formula, symmetry, system, method, result
hexagonal Zn3Ni2Zr, #191, -, DFT-r2SCAN, formation energy -0.35 eV/atom
trigonal MgY2S3, #164, -, DFT-r2SCAN, formation energy -2.03 eV/atom
tetragonal Al4Zn5, #139, -, DFT-r2SCAN, volume 15.2 Å³/atom
tetragonal NiNdP2, #119, -, DFT-r2SCAN, shear modulus 81 GPa; Young's modulus 199 GPa
monoclinic Fe2Bi5O12, #12, "neutral vacant iron site, Fe-rich", r2SCAN+U, formation energy 5.62 eV
orthorhombic Ag2SiTeS2, #44, -, r2SCAN+rVV10, binding energy of a hydrogen-like acceptor 94.8 meV; orbital radius of a hydrogen-like acceptor 7.3 Å; static permittivity that screens a point charge 9.7
monoclinic GaBeTa, #12, -, DFT-r2SCAN, volume 13.2 Å³/atom
tetragonal Ir2Ni, #139, -, r2SCAN with the RPA's correction, mean energy of a set of vacancies with the RPA's correction 1.91 eV